DFT results

α-cristobalite SiO2(101) with an F coverage of 4.9 nm⁻², reaction Si* + F* + CH4(g) → Si(CH3)* + HF(g) at a top Si atom (originally bonded to 3 O and 1 F), 1.63 nm² cell by rev-vdW-DF2//r2SCAN+rVV10 (remark: not checked against measurements) -> reaction energy of the ligand uptake step 1.29 eV
Ag (Fm-3m, no. 225), off-center substitutional O at the Ag site by PBEsol (remark: not checked against measurements) -> ΔEf relative to the most stable O site 0.31 eV
pristine Mo(110), F atom (bonded to Mo, and to Mo of the surface; F-Mo 1.96 Å, F-surface Mo 2.23 Å; one of 2 alike) of intact adsorbed MoF6, coverage 0.89 per nm² by r2SCAN ΔSCF on r2SCAN+rVV10 geometries (remark: not checked against measurements; at best metastable, as a reacted form is lower) -> BE(F 1s) + Φ(adsorbate-free surface) − BE(F 1s, F bonded to Mo in MoF6 gas) -3.55 eV, initial-state contribution to the fluorine 1s chemical shift from fluorine bonded to molybdenum in MoF6 vapour, corrected by adding the adsorbate-free substrate's work function -0.94 eV, final-state relaxation contribution to the F 1s chemical shift from fluorine bonded to molybdenum in the free MoF6 molecule, vacuum-referenced by adding the adsorbate-free surface's work function -2.61 eV
AlRu (Pm-3m, no. 221), Ga_Al at the (110) APB, with a shift of 1/2[1-11], after sliding sideways from the ideal structure by r2SCAN -> dNN(Ga), site closest to fault plane 2.547 angstrom, nearest-neighbor distance of Ga far from the fault 2.577 angstrom, relaxation volume at a bulk-like site far from the fault plane 0.5 Å3
Ni3Si (Pm-3m, no. 221), O bound to the Ni vacancy, O next to 1 Si and 2 Ni by RPBE on rescaled r2SCAN geometries (remark: not checked against measurements) -> interstitial O–vacancy binding energy without zero-point correction (positive = attractive) 1.39 eV, trapping energy of interstitial oxygen at the vacancy (positive if trapping is favourable, including r2SCAN zero-point energy) 1.42 eV
F/Si(100)-(2×1) (1 ML, one F per dimer atom), Cl atom (bonded to Si of the surface) of reacted AlCl3 (split into AlCl2F (with F from the slab, on F) and Cl (on Si)), coverage 0.85 per nm² by r2SCAN+rVV10 (remark: other products may be lower) -> Cl(adsorbate)-Si(surface) bond distance 2.10 angstrom, height h above the top non-H atom of the adsorbate-free slab 0.6 angstrom
Al(CH3CH(CH2)CH3)2(Me-amd)(ads) on Al3Sc(111) (Al/Sc termination), Me-amd: N,N'-dimethylacetamidinate by rev-vdW-DF2 -> adsorption zero-point energy difference, adsorbed minus free state 0.03 eV, total net Bader charge summed over the adsorbate atoms -0.67 e, work function change upon adsorption at one adsorbate per 2.03 nm² -0.59 eV, highest harmonic vibrational frequency of the adsorbate 3088 cm-1
low-density amorphous InGaZnO4 (5.24 g/cm³) with an O vacancy, 168-atom sample no. 3 by r2SCAN (remark: a learned potential made the glass; not checked against measurements) -> mean ΔE over all O sites (local relaxation only, reference: most stable form found), charge +2 2.01 eV, std. dev. of the energy over all O sites, charge +2, locally relaxed structures 0.80 eV